Simulation summary

At the transition-state theory on rev-vdW-DF2//r2SCAN+rVV10 level, the reaction [C5H7O2]* + Mo(MeCp)(CO)2(NO) → [C5H7O2]Mo(MeCp)(CO)(NO)* + CO (Mo(MeCp)(CO)2(NO) = dicarbonyl(methylcyclopentadienyl)(nitrosyl)molybdenum) at a full inhibitor layer of acetylacetone (enol) (bound by Hacac + NH2* → C5H7O2* + NH3; 3.4 per nm²) on a-Si₃N₄ slab terminated by NH₂ (4.3 nm⁻²) and NH (4.3 nm⁻²) (supercell area 1.16 nm², p_gas = 10 Pa) (remark: not checked against measurements; from a constrained structure, not a true saddle; its edge-sharing tetrahedra may be unusually reactive; one patch of a glass that a learned potential made; the slab has a lower form; with estimated vibrations) shows a log10 of the net rate per site in s⁻¹, ignoring competing reactions (150 °C) of -15.2, a log10 of the net rate per site in s⁻¹, ignoring competing reactions (250 °C) of -12.6 and a log10 of the net rate per site in s⁻¹, ignoring competing reactions (350 °C) of -10.8.

At the transition-state theory on HSE06-D3(BJ)//r2SCAN+rVV10 level, the reaction O-H* + Ru(tmm)(CO)3 → O-Ru(CO)3(tmm·H)* (Ru(tmm)(CO)3 = tricarbonyl(trimethylenemethane)ruthenium) at a full inhibitor layer of (dimethylamino)trimethylsilane (bound by SiMe3(NMe2) + H* → SiC3H9* + C2H7N; 2.7 per nm²) on amorphous Al2O3 with 7.2 OH per nm² (1.11 nm² cell, gas at 10 Pa) (remark: not checked against measurements; one patch of a glass that a learned potential made; the product can fall back, so it assumes a further step that takes 1 s; the slab has a lower form; with estimated vibrations) shows a log10 of the net rate per site in s⁻¹, ignoring competing reactions (150 °C) of -31.1, a log10 of the net rate per site in s⁻¹, ignoring competing reactions (250 °C) of -27.8 and a log10 of the net rate per site in s⁻¹, ignoring competing reactions (350 °C) of -25.6.

According to transition-state theory on ωB97M-V//r2SCAN+rVV10, the reaction C3H9OSi* + H* → C3H10OSi at a full inhibitor layer of (dimethylamino)trimethylsilane (bound by SiMe3(NMe2) + H* → SiC3H9* + C2H7N; 2.5 per nm²) on (101) surface of α-cristobalite SiO₂ with 4.9 single Si-OH groups per nm² (1.63 nm² periodic slab model) (remark: r2SCAN+rVV10 missed its lab check on layers' densities and losses; no saddle was found) has a log10 of the net rate per site in s⁻¹, ignoring competing reactions (150 °C) of -43.3, a log10 of the net rate per site in s⁻¹, ignoring competing reactions (250 °C) of -31.5, a log10 of the net rate per site in s⁻¹, ignoring competing reactions (350 °C) of -23.5 and a log10 of the net rate per site in s⁻¹, ignoring competing reactions (450 °C) of -17.8.

According to transition-state theory on rev-vdW-DF2//r2SCAN+rVV10, the reaction HfI4 → HfI4* (between the inhibitors) at a full inhibitor layer of bis(dimethylamino)dimethylsilane (bound by SiMe2(NMe2)2 → SiC4H12N* + C2H6N*; 1.3 per nm²) on bare W(110) (1.48 nm² cell, gas at 10 Pa) (remark: not checked against measurements; from a constrained structure, not a true saddle; the inhibitors move aside, over an unknown barrier; the top may be a constrained point on the way into the layer; with estimated vibrations) has a log10 of the net rate per site in s⁻¹, ignoring competing reactions (150 °C) of -11.3, a log10 of the net rate per site in s⁻¹, ignoring competing reactions (250 °C) of -9.3 and a log10 of the net rate per site in s⁻¹, ignoring competing reactions (350 °C) of -7.9.